[r2SCAN meta-GGA] ZrSi2 (Cmcm), Co migration by the vacancy mechanism, on Si's site, paired with a vacancy of Si, axes c < a < b (remark: not checked against measurements): solute–vacancy binding energy (positive = attractive) = 0.93 eV
[r2SCAN meta-GGA] LiNbO3-type lithium tantalate, substitutional palladium impurity at the tantalum site (remark: this charge state isn't settled): Bader charge of the Pd atom in charge state +3 = 1.63 e
[r2SCAN molecular dynamics] clean W(110) + 4.7 H/nm², recoil ejection of W from the surface, kick along the outward normal to the W atom, which has 10 W-W and 2 W-H bonds to the surface and lies 1.11 Å below the highest atom, 0.85 nm² cell at 0 K, one trajectory after a recoil of 11.54 eV: upward displacement of the W atom at 161.42 fs = 3.52 angstrom, upward displacement of the W atom at 210.32 fs = 4.01 angstrom, upward displacement of the W atom at 271.33 fs = 4.51 angstrom
[r2SCAN meta-GGA] (V_O + 2H) defect near the interface of orthorhombic Hf0.5Zr0.5O2(100) on an amorphous Al2O3 layer, 0.0 Å into the amorphous Al2O3 from interface 1 (remark: one site in one model; not checked against measurements): EB (positive = exothermic binding) from 2 atomic H, same charge +1 on both sides of the reaction = 4.43 eV, EB (positive = exothermic binding) from 2 atomic H, same charge 0 on both sides of the reaction = 5.77 eV, EB (positive = exothermic binding) from 2 atomic H, same charge -1 on both sides of the reaction = 5.78 eV, binding energy (positive if bound) relative to 2 free H atoms (Fermi level at the CBM of orthorhombic Hf0.5Zr0.5O2) = 5.77 eV